Computed values

[r2SCAN meta-GGA] WCr5Ir6 (space group P2/m): mean atomic volume = 13.9 Å³ per atom
[r2SCAN meta-GGA] LaAg₂Zn (space group No. 225): calculated band gap = 0.00 eV
[r2SCAN+rVV10] PaS₂I (space group No. 59): mean Bader atomic volume of protactinium = 18.9 Å^3, mean Bader atomic volume of sulfur = 27.5 Å^3, mean Bader atomic volume of iodine = 44.3 Å^3
[r2SCAN meta-GGA] NaCl-type TbP: real part ε1 of the complex permittivity for 633 nm light = 7.1, ε2 at 633 nm = 9.8